Computed values

| Compound | Symmetry | Case | Theory | Remark | Result |
|---|---|---|---|---|---|
| Na2MgZrSe4 | P2/m, no. 10 | neutral Na-on-Zr antisite, 32 atoms per supercell | vdW-DF-C09 | - | calculated maximum bandgap in the neighbourhood of the Fermi energy 1.347 eV; calculated ε(lowest unoccupied) − ε(highest occupied) 0.000 eV |
| Ba4N2HBr | R-3m | (11-20) surface, 6.0 Å film | r²SCAN+D3(BJ)-ATM | - | calculated bandgap 1.09 eV |
| LaCu3O4 | Pm-3n | Ag substituting for Cu, 1 in 12 | r²SCAN+rVV10 | - | substitution energy 0.47 eV |
| ScWN3 | P21/m, no. 11 | (010) surface plane, t_film = 3.5 Å | TM | - | ionization potential (IP) 4.37 eV |
| C-type lanthana | - | W on the La site (site 1 of 2), 1/16 substitution | DFT-r2SCAN | - | substitution energy 7.03 eV |
| PtB (platinum monoboride) | P-3m1, no. 164 | (10-10) surface plane, t_film = 15.9 Å | DFT-r2SCAN | - | surface energy 1.62 J/m2 |
| kotulskite (palladium monotelluride) | - | (10-10) surface plane, t_film = 14.4 Å | DFT-HSE06 | - | density of states within about 0.2 eV of the Fermi energy 0.357 states/eV per atom |
| Ta2TiO6 | P42/mnm | - | DFT-PBEsol | doubtful | ΔE_f -2.84 eV/atom |